Calculated properties

| formula | space group | system | theory | remark | result |
|---|---|---|---|---|---|
| Ta5N6 | P6_3/mcm | - | DFT-r2SCAN | the magnetic order is undecided | maximum local magnetic moment 0.10 μB; saturation magnetic polarisation J_s 0.06 T; abs((N_↑ − N_↓)/(N_↑ + N_↓)) at E_F 38 %; energy of the lowest non-ferromagnetic order relative to the ferromagnetic state 1 meV per magnetic atom |
| Ca3Bi2Te6 | R-3m | - | r²SCAN+rVV10 | - | magnetic moment 0.00 μ_B/atom |
| PtMnO4 | P2_1/c | - | DFT-HSE06 | - | calculated bandgap 1.62 eV |
| ScSb3Te6 | R-3m | Zr at the Sb position | the study of a defect in HSE06 (with r²SCAN+rVV10's lattice and size correction) | - | HSE06 donor ionization energy 0.04 eV; HSE06 trap depth of the deepest defect level, relative to the nearest band edge 0.04 eV |
| Nb8Lu7CaC16 | P-1 | - | DFT-r2SCAN | - | magnetic moment 0.00 μ_B/atom |
| Pb2CsI5 | I4/mcm | - | r²SCAN+rVV10 (on a learned potential's structures, which DFT didn't relax again where its forces were small, with any size correction from that potential's own relaxations) | - | diffusion barrier of iodine vacancies along the easiest route 0.407 eV |
| pyrochlore gadolinium zirconate(110) | - | atoms: as cut, against: CdTe | r²SCAN+rVV10 | - | semi-local DFT ionization potential (IP) 5.71 eV; EA (semi-local DFT) 2.24 eV |
| Ca2SrO3 | Immm | - | DFT-r2SCAN | - | formation enthalpy -3.11 eV per atom |
| La2AuZn3 | Fmmm | (111) surface | RPBE | on (111), N next to La, H to La and Zn | activation barrier E_a for dissociating gaseous NH3 on the surface, calculated with the RPBE functional 0.39 eV; activation barrier E_a for NH3(ads) dissociation calculated with the RPBE functional 0.96 eV; transition-state energy E_TS for dissociative adsorption of NH3 with the RPBE functional 0.393 eV; RPBE dissociative adsorption energy of NH3 (adjacent fragments) -0.62 eV |
| Cs2AuPS4 | Pbcm | - | DFT-r2SCAN | - | static dielectric constant for point-charge screening 7.2 |
| Sr3Si2As4 | C2/c | - | an optimally tuned hybrid with spin-orbit coupling | - | calculated bandgap 1.74 eV |
| Ni16Nb6Ge7 | Fm-3m | - | DFT-r2SCAN | - | G 97 GPa; elastic modulus (E) 253 GPa |
| tetratin triphosphide | R-3m | - | DFT-r2SCAN | - | incompressibility 54 GPa |
| Cu3RhMg2(10-17) | R-3m | - | r²SCAN+rVV10 | - | electron work function 3.96 eV |
| manganocolumbite (manganese niobate) | - | - | r²SCAN, with faces that a learned potential relaxed and DFT didn't | - | formation energy of a 5 nm nanoparticle from MLIP-relaxed slabs (no DFT relaxation) -2.647 eV per atom |
| BaNa2Si2O6 | P2_1 | - | DFT-HSE06 | - | calculated bandgap 6.07 eV |
| CaFe2O4-type Ho2BaO4 | - | - | DFT-r2SCAN | 4f moments left out | magnetic moment 0.00 μ_B/atom |
| GeSiSe3 | P21/c | - | DFT-HSE06 | - | calculated E_g^dir 2.31 eV; calculated band gap with SOC 2.23 eV |
| CaRhTeO6 | P312 | - | DFT-HSE06 | - | calculated bandgap 1.66 eV |
| ZnMg2Se2S | Cmc2_1 | - | r²SCAN+rVV10 | - | density ρ 3.56 g/cm3; energy above the lowest-energy combination of other phases 46 meV per atom; cohesive energy 3.59 eV per atom |
| IST(105) | Immm | - | RPBE | - | electron work function 4.42 eV |
| Hf4CN | I41md | (101) surface | DFT-r2SCAN | - | r²SCAN adsorption energy of H -1.56 eV |
| Mo7Nb3(31-2) | C2/m | - | DFT-r2SCAN | - | r2SCAN molecular adsorption energy of N2 -2.30 eV |
| hieratite (potassium hexafluorosilicate) | - | - | r²SCAN+rVV10 | - | G 13 GPa; elastic modulus (E) 35 GPa |
| LiHoS2 | R-3m | (0001) surface | r²SCAN+rVV10 | - | surface energy per unit area 0.52 J/m² |
| Zr2Y2N3 | C2/m | - | DFT-r2SCAN | - | formation enthalpy -1.67 eV per atom |
| neodymium tungstate | C2/c | - | DFT-HSE06 | 4f levels left out | calculated bandgap 5.32 eV |
| Re2MoTi3(151) | Cmmm | - | DFT-r2SCAN | - | electron work function 4.33 eV |
| NiVTe2 | Pmna | (010) surface | r²SCAN+rVV10 | - | electron work function 4.68 eV |
| KHg2-type Al2Sr(011) | - | - | DFT-r2SCAN | on (011), next to Al and Sr, at a higher saddle than the lowest, with the bond at 1.21 Å | E_TS for N2 dissociation in r2SCAN 0.347 eV |
| Ir16Hf15La8Sr | P-4m2 | - | DFT-PBEsol | - | incompressibility 133 GPa |
| VMnLiO4(021) | Cmcm | - | r²SCAN+U | - | surface energy per unit area 0.74 J/m² |